First-principles data

| formula | case | functional | remark | result |
|---|---|---|---|---|
| H-covered Si(110) with one adatom bound to each topmost Si | etch step (*Si)(*SiH)2SiCl + H2O(g) → (*Si)(*SiH)SiCl(OH) + *SiH2 (H2O breaking the Si-Si chain bond), 1.25 nm² supercell | HSE06-D3(BJ)//r²SCAN+rVV10 with a ωB97M-V cluster correction | not checked against measurements | adsorption energy E_ads before reaction (negative = exothermic) -0.17 eV; relative energy of the product (separated reactants = 0) 0.47 eV |
| 4H-SiC(000-1) that is otherwise covered with H | reaction BH3(g) → BH2* + H* (dissociative adsorption) at two neighbouring top atoms (bare C and bare C), surface cell area 0.98 nm² | rev-vdW-DF2//r²SCAN+rVV10 | not checked against measurements | E_ads before reaction (negative = bound) -1.61 eV; product energy referenced to the separated reactants -4.66 eV |